First-principles data

When the reaction 5 Al(CH3CH(CH2)CH3)3(g) + ScCp2Cl(g) → Al3Sc(s) + AlCp(g) + AlCl(g) + CpH(g) + 15 CH3C(CH2)CH3(g) + 7 H2(g) is calculated with optB88-vdW//rev-vdW-DF2 (remark: this method missed its lab check, putting depositions too far uphill), the reaction energy from total electronic energies is 14.48 eV, the thermodynamic driving force as ΔG of reaction at 200 °C, each gas at 1 bar is -1.11 eV, the thermodynamic driving force as ΔG of reaction at 300 °C, each gas at 1 bar is -3.90 eV and the thermodynamic driving force as ΔG of reaction at 400 °C, each gas at 1 bar is -6.69 eV.
We ran optB88-vdW//rev-vdW-DF2 on the reaction Mo(N(CH3)2)4(g) + 3 CH3CH2OH(g) → Mo(s) + HN(CH3)2(g) + 3 CH3CHO(g) + 3/2 C2H2(g) + 3 HCN(g) + 17/2 H2(g) (remark: this method missed its lab check, putting depositions too far uphill) and found that its reaction energy from total electronic energies is 11.50 eV, its thermodynamic driving force as ΔG of reaction at 200 °C, each gas at 1 bar is 0.58 eV, its thermodynamic driving force as ΔG of reaction at 300 °C, each gas at 1 bar is -1.22 eV and its thermodynamic driving force as ΔG of reaction at 400 °C, each gas at 1 bar is -3.04 eV.
We ran optB88-vdW//rev-vdW-DF2 on the reaction Ru(acac)3(g) + 9/2 H2(g) → Ru(s) + 3 CH3CCH(g) + 3 C2H2(g) + 6 H2O(g) (acac: acetylacetonate) (remark: this method missed its lab check, putting depositions too far uphill) and found that its reaction energy from total electronic energies is 11.18 eV, its thermodynamic driving force as ΔG of reaction at 200 °C, each gas at 1 bar is 5.45 eV, its thermodynamic driving force as ΔG of reaction at 300 °C, each gas at 1 bar is 4.25 eV and its thermodynamic driving force as ΔG of reaction at 400 °C, each gas at 1 bar is 3.07 eV.
We ran optB88-vdW//rev-vdW-DF2 on the reaction [RhCl(PF3)2]2(g) → 2 Rh(s) + 4 PF3(g) + Cl2(g) (remark: this method missed its lab check, putting depositions too far uphill) and found that its reaction energy from total electronic energies is 3.93 eV, its thermodynamic driving force as ΔG of reaction at 200 °C, each gas at 1 bar is 0.62 eV, its thermodynamic driving force as ΔG of reaction at 300 °C, each gas at 1 bar is 0.00 eV and its thermodynamic driving force as ΔG of reaction at 400 °C, each gas at 1 bar is -0.61 eV.
When the reaction 1/2 [IrCl3]2(g) + 1/2 SiH3N(CH3)2(g) → Ir(s) + 1/2 SiHCl3(g) + 1/2 CH3NCH2(g) + 3/2 HCl(g) is calculated with r2SCAN+rVV10//rev-vdW-DF2 (remark: this method missed its lab check, putting depositions too far uphill), the reaction energy from total electronic energies is -2.47 eV, the thermodynamic driving force as ΔG of reaction at 200 °C, each gas at 1 bar is -3.51 eV, the thermodynamic driving force as ΔG of reaction at 300 °C, each gas at 1 bar is -3.70 eV and the thermodynamic driving force as ΔG of reaction at 400 °C, each gas at 1 bar is -3.90 eV.
When the reaction Rh(C2H4)2Cp(g) + AlCl3(g) + 2 H2(g) → RhAl(s) + CpH(g) + 2 C2H4(g) + 3 HCl(g) is calculated with r2SCAN+rVV10//rev-vdW-DF2 (remark: this method missed its lab check, putting depositions too far uphill), the reaction energy from total electronic energies is 1.29 eV, the thermodynamic driving force as ΔG of reaction at 200 °C, each gas at 1 bar is -0.22 eV, the thermodynamic driving force as ΔG of reaction at 300 °C, each gas at 1 bar is -0.54 eV and the thermodynamic driving force as ΔG of reaction at 400 °C, each gas at 1 bar is -0.84 eV.
When the reaction Co(iPr-amd)2(g) + 2 SiH3N(CH3)2(g) → CoSi2(s) + 2 HN(CH3)2(g) + 2 CH3CCH(g) + 4 CH3CN(g) + C2H4(g) + 7 H2(g) (iPr-amd: N,N'-diisopropylacetamidinate) is calculated with optB88-vdW//rev-vdW-DF2 (remark: this method missed its lab check, putting depositions too far uphill), the reaction energy from total electronic energies is 9.30 eV, the thermodynamic driving force as ΔG of reaction at 200 °C, each gas at 1 bar is -1.39 eV, the thermodynamic driving force as ΔG of reaction at 300 °C, each gas at 1 bar is -3.27 eV and the thermodynamic driving force as ΔG of reaction at 400 °C, each gas at 1 bar is -5.16 eV.
When the reaction TaCl5(g) + 4/3 (CH3)2NNH2(g) → TaN(s) + CH3NCH2(g) + 2/3 HCN(g) + 5 HCl(g) is calculated with r2SCAN+rVV10//rev-vdW-DF2 (remark: this method missed its lab check, putting depositions too far uphill), the reaction energy from total electronic energies is 3.19 eV, the thermodynamic driving force as ΔG of reaction at 200 °C, each gas at 1 bar is -0.27 eV, the thermodynamic driving force as ΔG of reaction at 300 °C, each gas at 1 bar is -0.85 eV and the thermodynamic driving force as ΔG of reaction at 400 °C, each gas at 1 bar is -1.45 eV.
When the reaction Mo(C6H6)2(g) + 2/3 Si3H8(g) → MoSi2(s) + 2 C6H6(g) + 8/3 H2(g) is calculated with rev-vdW-DF2 (remark: this method missed its lab check, putting depositions too far uphill), the reaction energy from total electronic energies is -3.42 eV, the thermodynamic driving force as ΔG of reaction at 200 °C, each gas at 1 bar is -5.11 eV, the thermodynamic driving force as ΔG of reaction at 300 °C, each gas at 1 bar is -5.44 eV and the thermodynamic driving force as ΔG of reaction at 400 °C, each gas at 1 bar is -5.77 eV.
When TiI4(g) + 2 Si2H6(g) → TiSi2(s) + 2 SiI2(g) + 6 H2(g) is calculated with RPBE//rev-vdW-DF2 (remark: this method missed its lab check, putting depositions too far uphill), the reaction energy from total electronic energies is 2.51 eV, the thermodynamic driving force as ΔG of reaction at 200 °C, each gas at 1 bar is -0.49 eV, the thermodynamic driving force as ΔG of reaction at 300 °C, each gas at 1 bar is -1.05 eV and the thermodynamic driving force as ΔG of reaction at 400 °C, each gas at 1 bar is -1.62 eV.
When the reaction AlI3(g) + 1/4 [CuCl]4(g) → Cu(s) + AlClI2(g) + 1/2 I2(g) is calculated with optB88-vdW//rev-vdW-DF2 (remark: this method missed its lab check, putting depositions too far uphill), the reaction energy from total electronic energies is -0.19 eV, the thermodynamic driving force as ΔG of reaction at 200 °C, each gas at 1 bar is -0.31 eV, the thermodynamic driving force as ΔG of reaction at 300 °C, each gas at 1 bar is -0.33 eV and the thermodynamic driving force as ΔG of reaction at 400 °C, each gas at 1 bar is -0.36 eV.
We ran optB88-vdW//rev-vdW-DF2 on the reaction 12 NiSi2(s) + Ni(Me-amd)2(g) → Si3N4(s) + 13 NiSi(s) + 8 SiC(s) + 9 H2(g) (Me-amd: N,N'-dimethylacetamidinate) (remark: this method missed its lab check, putting depositions too far uphill) and found that its reaction energy from total electronic energies is -14.07 eV, its thermodynamic driving force as ΔG of reaction at 200 °C, each gas at 1 bar is -19.15 eV, its thermodynamic driving force as ΔG of reaction at 300 °C, each gas at 1 bar is -19.81 eV and its thermodynamic driving force as ΔG of reaction at 400 °C, each gas at 1 bar is -20.48 eV.